triclinic C₂₈H₂₄Cu₂N₆O₁₂ [No. 2] by r²SCAN+rVV10 => energy above hull (E_hull) 300 meV/atom, cohesive energy (E_coh) 5.03 eV/atom, density 1.90 g/cm3